DFT results

Within a mean-field microkinetic model on rev-vdW-DF2 (worse than guessing on published processes), thermal ALD of CuAl2 on Al-terminated θ-CuAl2(001) from [Cu(iPr-amd)]2, then AlH3(N(CH3)3) (doses: 10 Pa for 2 s then 100 Pa for 10 s, with 5 s purges, iPr-amd: N,N'-diisopropylacetamidinate) (remark: this model missed its lab check; the precursor already loosens a ligand as it lands; the model has no sink for the precursor's carbon, so any that stays limits growth; saturation is unsure, as dense layers rebuild the surface; no growth of CuAl2, with solid AlN favoured; that may be false, as this functional puts deposition too far uphill; the co-reactant alone keeps depositing its own metal; a gap in growth may be false, as a full layer can jam in the model) is found to have a net growth per cycle of aluminum at a deposition temperature of 100 °C of 0.00 atoms/nm², a net growth per cycle of copper at a deposition temperature of 100 °C of 0.00 atoms/nm², a net growth per cycle of aluminum at a deposition temperature of 200 °C of 0.00 atoms/nm² and a net growth per cycle of copper at a deposition temperature of 200 °C of 0.00 atoms/nm².
thermal ALD of RuAl on Al-terminated RuAl(100) from Ru(chd)(CO)3, then Al(CH3)2Cl, then H2 (doses: 10 Pa for 2 s then 100 Pa for 10 s then 100 Pa for 10 s, with 5 s purges, chd: 1,3-cyclohexadiene) was studied in a mean-field microkinetic model on r2SCAN+rVV10//rev-vdW-DF2 (worse than guessing on published processes) (remark: this model missed its lab check; growth from the precursor alone may be false; the model has no sink for the precursor's carbon, so any that stays limits growth; no growth of RuAl, with solid C favoured; that may be false, as this functional puts deposition too far uphill), where its net growth per cycle of aluminum at a deposition temperature of 100 °C equals 0.00 atoms/nm² and its net growth per cycle of ruthenium at a deposition temperature of 100 °C equals 0.00 atoms/nm².
Within a mean-field microkinetic model on r2SCAN+rVV10//rev-vdW-DF2 (worse than guessing on published processes), thermal AB-cycle ALD of RhAl (A = Rh(CH2CHCH2)3, B = Al(C2H5)3) on Al/Rh-terminated RhAl(110) (doses: 10 Pa for 2 s then 100 Pa for 10 s, with 5 s purges) (remark: this model missed its lab check; the model has no sink for the precursor's carbon, so any that stays limits growth; the cycles deposit an excess of the co-reactant's metal, with solid C favoured; the co-reactant alone keeps depositing its own metal) is found to have a net growth per cycle of aluminum at a deposition temperature of 400 °C of 3.4 atoms/nm² and a net growth per cycle of rhodium at a deposition temperature of 400 °C of 0.00 atoms/nm².
thermal ALD of Al3Sc on Al/Sc-terminated Al3Sc(111) from ScCp3, then AlI3, then H2 (doses: 10 Pa for 2 s then 100 Pa for 10 s then 100 Pa for 10 s, with 5 s purges) was studied in a mean-field microkinetic model on r2SCAN+rVV10//rev-vdW-DF2 (worse than guessing on published processes) (remark: this model missed its lab check; the precursor already loosens a ligand as it lands; the model has no sink for the precursor's carbon, so any that stays limits growth; no growth of Al3Sc, with solid ScI3 favoured; that may be false, as this functional puts deposition too far uphill), where its net growth per cycle of aluminum at a deposition temperature of 100 °C equals 0.00 atoms/nm² and its net growth per cycle of scandium at a deposition temperature of 100 °C equals 0.00 atoms/nm².
Within a mean-field microkinetic model on optB88-vdW//rev-vdW-DF2 (worse than guessing on published processes), thermal ALD of IrAl on Al/Ir-terminated IrAl(110) from IrCp(CO)2, then Al(N(CH3)2)3, then H2 (doses: 10 Pa for 2 s then 100 Pa for 10 s then 100 Pa for 10 s, with 5 s purges) (remark: this model missed its lab check; the model has no sink for the precursor's carbon, so any that stays limits growth; no growth of IrAl, with solid C favoured; that may be false, as this functional puts deposition too far uphill) is found to have a net growth per cycle of aluminum at a deposition temperature of 100 °C of 0.00 atoms/nm² and a net growth per cycle of iridium at a deposition temperature of 100 °C of 0.00 atoms/nm².
Within a mean-field microkinetic model on rev-vdW-DF2 (worse than guessing on published processes), the Al3Ti film grown by thermal ALD from successive TiBr4, Al(CH3)3 and H2 exposures, in that order, on Al-terminated Al3Ti(110) (doses: 10 Pa for 2 s then 100 Pa for 10 s then 100 Pa for 10 s, with 5 s purges) (remark: this model missed its lab check; saturation is unsure, as dense layers rebuild the surface; no growth of Al3Ti, with solid TiC favoured; that may be false, as this functional puts deposition too far uphill; not yet steady) is found to have a net growth per cycle of aluminum at a deposition temperature of 100 °C of -0.027 atoms/nm² and a net growth per cycle of titanium at a deposition temperature of 100 °C of 0.029 atoms/nm².
Within a mean-field microkinetic model on r2SCAN+rVV10//rev-vdW-DF2 (worse than guessing on published processes), thermal ALD of CoAl on Al/Co-terminated CoAl(110) using CoCl2, AlCl3 and H2 in sequence (doses: 10 Pa for 2 s then 100 Pa for 10 s then 100 Pa for 10 s, with 5 s purges) (remark: this model missed its lab check; growth from the precursor alone may be false; saturation is unsure, as dense layers rebuild the surface; the slab's lower magnetic state isn't used; no growth of CoAl, with solid CoCl2 favoured; that may be false, as this functional puts deposition too far uphill) is found to have a net growth per cycle of aluminum at a deposition temperature of 100 °C of 0.00 atoms/nm² and a net growth per cycle of cobalt at a deposition temperature of 100 °C of 0.00 atoms/nm².
thermal ALD of NiAl on Al/Ni-terminated NiAl(110) from Ni(tmeda)Cl2, then Al(CH3)3 (doses: 10 Pa for 2 s then 100 Pa for 10 s, with 5 s purges, tmeda: tetramethylethylenediamine) was studied in a mean-field microkinetic model on optB88-vdW//rev-vdW-DF2 (worse than guessing on published processes) (remark: this model missed its lab check; the model has no sink for the precursor's carbon, so any that stays limits growth; no growth of NiAl, with solid C favoured; that may be false, as this functional puts deposition too far uphill; the co-reactant alone keeps depositing its own metal; not yet steady), where its net growth per cycle of aluminum at a deposition temperature of 400 °C equals 0.55 atoms/nm² and its net growth per cycle of nickel at a deposition temperature of 400 °C equals 0.00 atoms/nm².
Within a mean-field microkinetic model on rev-vdW-DF2 (worse than guessing on published processes), thermal ALD of TiAl on Al-terminated γ-TiAl(110) from TiI4, then Al(N(CH3)2)3, then H2 (doses: 10 Pa for 2 s then 100 Pa for 10 s then 100 Pa for 10 s, with 5 s purges) (remark: this model missed its lab check; saturation is unsure, as dense layers rebuild the surface; no growth of TiAl, with solid TiC favoured; that may be false, as this functional puts deposition too far uphill) is found to have a net growth per cycle of aluminum at a deposition temperature of 300 °C of 0.00 atoms/nm², a net growth per cycle of titanium at a deposition temperature of 300 °C of 0.00 atoms/nm², a net growth per cycle of aluminum at a deposition temperature of 400 °C of -0.026 atoms/nm² and a net growth per cycle of titanium at a deposition temperature of 400 °C of -0.025 atoms/nm².
thermal ALD of Al3Ta on Al-terminated Al3Ta(110) from TaI5, then AlH(CH3)2 (doses: 10 Pa for 2 s then 100 Pa for 10 s, with 5 s purges) was studied in a mean-field microkinetic model on r2SCAN+rVV10//rev-vdW-DF2 (worse than guessing on published processes) (remark: this model missed its lab check; growth from the precursor alone may be false; no growth of Al3Ta, with solid Ta2H (which is unstable to its elements at 300 °C, and so stands for an impure film) favoured; that may be false, as this functional puts deposition too far uphill; the co-reactant alone keeps depositing its own metal; the outcome rests on a by-product's vapour pressure, which is very unsure), where its net growth per cycle of aluminum at a deposition temperature of 200 °C equals 0.00 atoms/nm² and its net growth per cycle of tantalum at a deposition temperature of 200 °C equals 0.00 atoms/nm².